the gas-phase dissociative electron attachment e⁻ + SnHI → SnH⁻ + I
functional: ωB97M-V//ωB97X-D3(BJ)
remark: not checked against measurements
thermochemical threshold energy at 0 K: 1.50 eV

gaseous Ti(NEtMe)4, name: tetrakis(ethylmethylamido)titanium
functional: ωB97M-V without VV10//ωB97X-D3(BJ)
remark: not checked against measurements
mean static electronic polarizability: 34.2 Å³

diamond-cubic Ge (space group Fd-3m), Se on Ge's site
functional: r2SCAN with HSE06 band edges
remark: an unsure finite-size correction; unreliable, as a larger cell changes the relaxation energy greatly; this method missed its lab check on levels
mean phonon energy (hole capture at charge 0): 22 meV

methylated a-SiO<sub>2</sub> representing SiOCH, with surface densities of 2.8 nm⁻² for Si-CH<sub>3</sub> and 1.4 nm⁻² for OH, reaction O-H* + SiMe3(NHSiMe3) → O-SiMe3* + SiMe3(NH2) (SiMe3(NHSiMe3) = hexamethyldisilazane), 1.45 nm² cell
functional: optB88-vdW//r2SCAN+rVV10
remark: r2SCAN+rVV10 missed its lab check on barriers; one patch of a glass that a learned potential made; the slab may have a lower form
activation barrier (from the adsorbed state): 0.74 eV
transition-state energy (relative to the separated reactants): -0.51 eV

α-PbO2-type TiO2 with 4 Al for Ti and 2 O vacancies in 12 formula units, lowest arrangement found, stress-free
functional: HSE06 on r2SCAN+rVV10 geometries
remark: the same calculation in r2SCAN+rVV10 missed its lab check; the α-PbO2-type cell is probably only metastable; these methods wrongly put other TiO2 phases below rutile; the α-PbO2-type cell's phonons weren't tested
energy relative to the rutile phase: -10.0 meV per formula unit

gas-phase reaction Si(NHtBu)4 → Si(NH2)(NHtBu)3 + Me2C=CH2
functional: transition-state theory on PBE0-D3(BJ)
remark: not checked against measurements
log10 of the high-pressure rate constant in s⁻¹ (200 °C): -17.0
log10 of the high-pressure rate constant in s⁻¹ (300 °C): -11.7
log10 of the high-pressure rate constant in s⁻¹ (400 °C): -8.0

freestanding (100)-oriented tetragonal Hf<sub>0.5</sub>Zr<sub>0.5</sub>O<sub>2</sub> (P42/nmc) thin film with a thickness of 8 cation layers, indexed on a 3.6 × 3.6 × 5.2 Å cell, Hf and Zr in alternate planes, with 2 × (O replaced by 2 F) on each face per 37 Å² cell
functional: r2SCAN+rVV10
remark: not checked against measurements; it may have no barrier to the lower form; only metastable
mean bond length in cation layer 1 (counted from the surface, mean of both faces): 2.054 Å
mean bond length in cation layer 2 (counted from the surface, mean of both faces): 2.147 Å
mean bond length in cation layer 3 (counted from the surface, mean of both faces): 2.159 Å
mean bond length in cation layer 4 (counted from the surface, mean of both faces): 2.151 Å

monoclinic hafnium dioxide (space group P2<sub>1</sub>/c), Ru substitutional on Hf, charge -3, spin 1/2, about C1 symmetry, nucleus: O with 3 Hf at 2.04 to 2.20 Å and 1 Ru at 2.06 Å, 2.06 Å from the atom with the most spin
functional: PBEsol on HSE06 geometries
remark: this charge is never the stable one
isotropic ¹⁷O hyperfine coupling a: 0.86 MHz
axial ¹⁷O hyperfine coupling b (A∥ = a + 2b): -0.80 MHz
quadrupole coupling eQVzz/h of ¹⁷O: -1.76 MHz
net spin on the atom (in its Voronoi cell): 0.007 electrons

Ge–H bond cleavage in the germanium cluster model GeH(GeH<sub>3</sub>)<sub>2</sub>-H by HF<sub>2</sub>⁻ in aqueous solution, 6 further explicit waters, etchant at 1 mol/L, direct path with no adduct
functional: ωB97M-V/C-PCM//B3LYP-D4
remark: this method missed its lab check; ωB97M-V's barriers for Ge and SiGe are far above those from measured etch rates
Gibbs energy barrier at 25 °C (largest rise from the reactants or any minimum reached first): 143.6 kJ/mol
log10 of the Eyring rate per bond in s⁻¹ (25 °C, 1 mol/L of etchant): -12.4

Zr<sub>3</sub>Cu<sub>4</sub>Si<sub>6</sub> (space group I4/mmm), r2SCAN structure
functional: LAK + Boltzmann transport with a constant mean free path
remark: the same calculation in r2SCAN missed its lab check; so anisotropic that a polycrystal's value can lie far from the mean
ordinary weak-field Hall coefficient at 295 K (negative if electron-like) (field along a): 6.16 ×10⁻¹⁰ m³/C
ordinary weak-field Hall coefficient at 295 K (negative if electron-like) (field along c): 1.64 ×10⁻¹⁰ m³/C
ordinary weak-field Hall coefficient at 295 K (negative if electron-like) (averaged over directions): 4.65 ×10⁻¹⁰ m³/C

amorphous phase of InGaZnO<sub>4</sub> (3 K/ps quench), Ga atom (bonded to 5 O; 3.36 Å from the defect) at an O vacancy holding one H (charge +1; as H on metal; the missing O was bonded to 3 In; nearest metals In at 2.1 Å, In at 2.1 Å, In at 2.2 Å, Zn at 2.9 Å and Ga at 3.4 Å)
functional: LAK on r2SCAN geometries
remark: such values missed their lab check; a learned potential made the glass
quadrupole coupling C_Q of ⁷¹Ga: -21.4 MHz

c-elemental silicon, Al–Pt complex (Al<sub>Si</sub>–Pt<sub>Si</sub>), charge 0, spin 1/2, about C1 symmetry, nucleus: Pt with 3 Si at 2.34 to 2.35 Å and 1 Al at 2.44 Å, part of the defect, 2.35 Å from the atom with the most spin
functional: DFT-HSE06
remark: transition-metal guests' couplings missed their lab check; much of the isotropic part may be the PAW potential's error; the orbital term is left out, and may be large
isotropic ¹⁹⁵Pt hyperfine coupling a: -332 MHz

amorphous Si<sub>4</sub>O<sub>5</sub>N<sub>2</sub> network, one H2O molecule, at one cell's bottleneck, in a ring of 8 Si, 3 N and 5 O atoms, centred 2.07 Å from the nearest atom of the undisturbed glass, closest contact H to O 1.73 Å
functional: r2SCAN+rVV10
remark: not checked against measurements; a learned potential made the glass; for the intact gas, which may also react with the glass; a lower path may be missing
barrier to permeation (highest point of the easiest path through the glass, relative to the free gas): 0.93 eV
barrier to diffusion (highest point of the easiest path through the glass, relative to the lowest site): 1.63 eV
zero-point correction to the barrier to permeation: 0.13 eV

wz-Ga<sub>0.75</sub>Sc<sub>0.25</sub>N with a cation-site In concentration of 16.7%, stress-free, one quasi-random Ga28Sc12In8N48 cell
functional: r2SCAN+rVV10
effective coordination number of N: 3.8
mean bond length of N: 2.007 Å

OH⁻-induced splitting of SiH(GeH<sub>3</sub>)(SiH<sub>3</sub>)-GeH<sub>3</sub> (SiGe model cluster) at its Si–Ge bond under aqueous conditions, 3 further explicit waters, etchant at 1 mol/L, direct path with no adduct
functional: ωB97M-V/SMD//B3LYP-D4
remark: this method missed its lab check; ωB97M-V's barriers for Ge and SiGe are far above those from measured etch rates
gas-phase electronic part of the Gibbs energy barrier at 25 °C: -65.1 kJ/mol
continuum solvation part of the Gibbs energy barrier at 25 °C: 69.0 kJ/mol
zero-point part of the Gibbs energy barrier at 25 °C: 6.4 kJ/mol
thermal enthalpy part of the Gibbs energy barrier at 25 °C: -1.0 kJ/mol
entropic (-TΔS) part of the Gibbs energy barrier at 25 °C: 57.0 kJ/mol

molecule of N<sub>2</sub> occupying an interstice of the amorphous In<sub>2</sub>O<sub>3</sub> network, Fermi level at the conduction band minimum, against N2 gas
functional: DD-PBE0
remark: a learned potential made the glass; not checked against measurements; without dispersion
standard deviation over sites beside voids of the formation energy (charge 0): 0.26 eV

the reaction RhO2* → RhO* + O* on Rh(111)
functional: optB88-vdW//rev-vdW-DF2
remark: this method puts whole depositions too far uphill
reaction energy (each species adsorbed separately): 0.12 eV

MeNH2 adsorbed on bare Ir(111), coverage 0.98 per nm², intact
functional: r2SCAN+rVV10
shortest bond from adsorbate N to surface Ir: 2.15 Å
largest change in C-N bond length on adsorption: 0.015 Å
largest change in C-H bond length on adsorption: -0.008 Å
largest change in N-H bond length on adsorption: 0.006 Å

gaseous TiH4, name: titanium tetrahydride
functional: binary-encounter-Bethe (BEB) theory on Hartree-Fock orbitals with an ωB97M-V threshold
remark: not checked against measurements; Hartree-Fock's electronic state may differ from DFT's
total electron-impact ionization cross section at 12 eV: 0.208 Å²
total electron-impact ionization cross section at 15 eV: 1.29 Å²
total electron-impact ionization cross section at 20 eV: 2.94 Å²
total electron-impact ionization cross section at 30 eV: 4.78 Å²
total electron-impact ionization cross section at 50 eV: 5.86 Å²
total electron-impact ionization cross section at 70 eV: 5.96 Å²

bare (0001)-oriented ruthenium surface, intact adsorbed HBr, coverage 0.99 per nm²
functional: r2SCAN on r2SCAN+rVV10 geometries
remark: at best metastable, as a reacted form is lower
work function with the adsorbate: 4.49 eV

molecule of N<sub>2</sub> occupying an interstice in an amorphous oxide of In and Ga in the atomic ratio 1:2, at a site beside a void where it rests at charge 0 as an N2 molecule, with N bonded to no metal, and N bonded to no metal, Fermi level at the conduction band minimum, against N2 gas
functional: DD-PBE0
remark: a learned potential made the glass; not checked against measurements; without dispersion; one site in one model
formation energy (charge 0): 1.49 eV

(3 3 10) symmetric tilt boundary with tilt axis [1-10] in C11b WSi<sub>2</sub>
functional: PBEsol with spin–orbit coupling + Landauer transport
remark: the same calculation in r2SCAN missed its lab check on pure metals' clean boundaries; sensitive to the cell, as the crystal has few channels
specific resistance: 8.85 fΩ m²
mean electron reflection probability: 58.8 %
Landauer conductance per area: 0.06645 ×10¹⁵ S/m²

a Ge dangling bond (backed by three Ge) near the interface of nitrided GeO2 on Ge(001), 0.9 Å into the Ge from interface 1
functional: DFT-HSE06
remark: one site in one model; one charge is only metastable; this method failed its lab check on Si and SiC
transition level above valence band of Ge (+1/0): -0.44 eV

boron nitride (BN) (space group F-43m), boron–nitrogen divacancy (V<sub>B</sub>–V<sub>N</sub>), charge +2, spin 1, about C3v symmetry, nucleus: B with 4 N at 1.53 to 1.58 Å, 1.53 Å from the atom with the most spin, mean of 3 alike
functional: PBEsol on HSE06 geometries
remark: the sign means little, as η is near 1
quadrupole coupling eQVzz/h of ¹¹B: 0.33 MHz